At the HSE level, the Sr7GeN6 (100) surface (Pbcn, orthorhombic) (terminated by Sr over Sr and N, from the bulk band edges) shows an EA of -0.07 eV.